{"compound": "α-terbium disilicate", "method": "r2SCAN meta-GGA", "remark": "4f levels left out", "formation energy relative to the convex hull [meV/atom]": 0.0, "ρ_calc [g cm⁻³]": 6.09, "experimental value": "density = 6.04 g/cm³ (type B (triclinic), powder, X-ray density)"}
{"compound": "NaCr(SO4)2", "space_group": "C2/m, monoclinic", "method": "r2SCAN+U", "total magnetic moment per atom [μB/atom]": 0.00}